First-principles data

1. Rb2VO(P2O7) [Pnma]: r2SCAN+U shifted to the HSE06 gap long-wavelength refractive index 1.59, electronic dielectric constant 2.51, real part of the complex refractive index at 589 nm 1.60, optical birefringence (λ → ∞) 0.091, double refraction for 589 nm light 0.097, Abbe number V_d 57
2. triclinic Li2TiV2O6 [P-1]: r2SCAN+U shifted to the HSE06 gap long-wavelength refractive index 2.14, electronic dielectric constant 4.60, real part of the complex refractive index at 589 nm 2.26, optical birefringence (λ → ∞) 0.388, double refraction for 589 nm light 0.545, photon energy at which the direct absorption coefficient reaches 1 μm⁻¹ 2.66 eV
3. monoclinic Ra2AcTaO6 [C2/m]: r2SCAN shifted to the HSE06 gap long-wavelength refractive index 2.01, electronic dielectric constant 4.04, real part of the complex refractive index at 589 nm 2.05, optical birefringence (λ → ∞) 0.011, double refraction for 589 nm light 0.012, Abbe number V_d 38
4. triclinic AgMgHg2F8 [P-1]: r2SCAN shifted to the HSE06 gap long-wavelength refractive index 1.70, electronic dielectric constant 2.89, real part of the complex refractive index at 589 nm 1.75, optical birefringence (λ → ∞) 0.148, double refraction for 589 nm light 0.203, Abbe number V_d 13
5. triclinic C11H12O5S [P-1]: r2SCAN+rVV10 shifted to the HSE06 gap long-wavelength refractive index 1.72, electronic dielectric constant 2.95, real part of the complex refractive index at 589 nm 1.75, optical birefringence (λ → ∞) 0.259, double refraction for 589 nm light 0.296, Abbe number V_d 27
6. monoclinic Cs7Co4F15 [P21/c]: r2SCAN+U shifted to the HSE06 gap long-wavelength refractive index 1.54, electronic dielectric constant 2.36, real part of the complex refractive index at 589 nm 1.55, optical birefringence (λ → ∞) 0.005, double refraction for 589 nm light 0.006, Abbe number V_d 75
7. tetragonal CsBC4N4 [I41/a]: r2SCAN shifted to the HSE06 gap long-wavelength refractive index 1.54, electronic dielectric constant 2.37, real part of the complex refractive index at 589 nm 1.55, optical birefringence (λ → ∞) 0.014, double refraction for 589 nm light 0.015, Abbe number V_d 50
8. β-cadmium metaphosphate: r2SCAN shifted to the HSE06 gap long-wavelength refractive index 1.63, electronic dielectric constant 2.65, real part of the complex refractive index at 589 nm 1.64, optical birefringence (λ → ∞) 0.017, double refraction for 589 nm light 0.018, Abbe number V_d 70
9. trigonal LiPbGaF6 [P312]: r2SCAN shifted to the HSE06 gap with spin–orbit coupling long-wavelength refractive index 1.59, electronic dielectric constant 2.52, real part of the complex refractive index at 589 nm 1.61, optical birefringence (λ → ∞) 0.016, double refraction for 589 nm light 0.016, Abbe number V_d 44
10. cubic Fr2SeCl6 [Fm-3m]: r2SCAN+rVV10 shifted to the HSE06 gap long-wavelength refractive index 2.05, electronic dielectric constant 4.22, real part of the complex refractive index at 589 nm 2.17, Abbe number V_d 11, photon energy at which the direct absorption coefficient reaches 1 μm⁻¹ 3.55 eV, calculated absorption onset relative to the band gap 0.19 eV
11. cubic Rb2MnSnBr6 [Fm-3m]: r2SCAN+U+rVV10 shifted to the HSE06 gap long-wavelength refractive index 2.02, electronic dielectric constant 4.07, real part of the complex refractive index at 589 nm 2.14, Abbe number V_d 9.4, photon energy at which the direct absorption coefficient reaches 1 μm⁻¹ 3.00 eV, calculated absorption onset relative to the band gap 0.30 eV
12. hexagonal KAs4O6(N3) [P6/mmm]: r2SCAN shifted to the HSE06 gap long-wavelength refractive index 1.88, electronic dielectric constant 3.52, real part of the complex refractive index at 589 nm 1.92, optical birefringence (λ → ∞) 0.123, double refraction for 589 nm light 0.146, Abbe number V_d 25
13. monoclinic Bi2ZnPtO6 [P21/c]: r2SCAN shifted to the HSE06 gap long-wavelength refractive index 2.58, electronic dielectric constant 6.67, real part of the complex refractive index at 589 nm 2.75, optical birefringence (λ → ∞) 0.153, double refraction for 589 nm light 0.210, photon energy at which the direct absorption coefficient reaches 1 μm⁻¹ 2.55 eV
14. InGaS2 [I4/mcm]: r2SCAN shifted to the HSE06 gap long-wavelength refractive index 3.04, electronic dielectric constant 9.23, real part of the complex refractive index at 589 nm 2.93, optical birefringence (λ → ∞) 0.829, double refraction for 589 nm light 0.097, photon energy at which the direct absorption coefficient reaches 1 μm⁻¹ 1.52 eV
15. orthorhombic LiTlUTe3 [Cmcm]: r2SCAN+rVV10 shifted to the HSE06 gap long-wavelength refractive index 2.89, electronic dielectric constant 8.37, real part of the complex refractive index at 589 nm 2.98, optical birefringence (λ → ∞) 0.225, double refraction for 589 nm light 0.988, photon energy at which the direct absorption coefficient reaches 1 μm⁻¹ 1.73 eV
16. KGaPaCl6 [P-31c]: r2SCAN+rVV10 shifted to the HSE06 gap long-wavelength refractive index 1.70, electronic dielectric constant 2.87, real part of the complex refractive index at 589 nm 1.72, optical birefringence (λ → ∞) 0.049, double refraction for 589 nm light 0.054, Abbe number V_d 38
17. rhombohedral Co(NH3)3(CN)3 [R-3]: r2SCAN+rVV10 shifted to the HSE06 gap long-wavelength refractive index 1.65, electronic dielectric constant 2.73, real part of the complex refractive index at 589 nm 1.67, optical birefringence (λ → ∞) 0.008, double refraction for 589 nm light 0.008, Abbe number V_d 53
18. AgRh(SO4)2 [C2/m]: r2SCAN shifted to the HSE06 gap long-wavelength refractive index 1.92, electronic dielectric constant 3.69, real part of the complex refractive index at 589 nm 1.99, optical birefringence (λ → ∞) 0.096, double refraction for 589 nm light 0.140, Abbe number V_d 14
19. Cs3K3CoF8 [C2/m]: r2SCAN+U shifted to the HSE06 gap long-wavelength refractive index 1.47, electronic dielectric constant 2.15, real part of the complex refractive index at 589 nm 1.48, optical birefringence (λ → ∞) 0.002, double refraction for 589 nm light 0.002, Abbe number V_d 70
20. orthorhombic CuGaZrSe3 [Cmcm]: r2SCAN shifted to the HSE06 gap long-wavelength refractive index 3.56, electronic dielectric constant 12.7, real part of the complex refractive index at 589 nm 4.38, optical birefringence (λ → ∞) 0.346, double refraction for 589 nm light 0.746, photon energy at which the direct absorption coefficient reaches 1 μm⁻¹ 1.03 eV
21. K2PoCl8 [C2/m]: r2SCAN shifted to the HSE06 gap with spin–orbit coupling long-wavelength refractive index 1.85, electronic dielectric constant 3.42, real part of the complex refractive index at 589 nm 1.94, optical birefringence (λ → ∞) 0.248, double refraction for 589 nm light 0.292, Abbe number V_d 12
22. monoclinic Li4BiScO6 [C2]: r2SCAN shifted to the HSE06 gap long-wavelength refractive index 1.97, electronic dielectric constant 3.89, real part of the complex refractive index at 589 nm 2.03, optical birefringence (λ → ∞) 0.071, double refraction for 589 nm light 0.080, Abbe number V_d 22
23. Ag2CdGeTe4 [I-4]: r2SCAN+rVV10 shifted to the HSE06 gap long-wavelength refractive index 3.23, electronic dielectric constant 10.4, real part of the complex refractive index at 589 nm 2.75, optical birefringence (λ → ∞) 0.032, double refraction for 589 nm light 0.114, photon energy at which the direct absorption coefficient reaches 1 μm⁻¹ 0.89 eV
24. rhombohedral GaMo4Se8: r2SCAN shifted to the HSE06 gap long-wavelength refractive index 3.47, electronic dielectric constant 12.0, real part of the complex refractive index at 589 nm 3.82, optical birefringence (λ → ∞) 0.004, double refraction for 589 nm light 0.126, photon energy at which the direct absorption coefficient reaches 1 μm⁻¹ 1.14 eV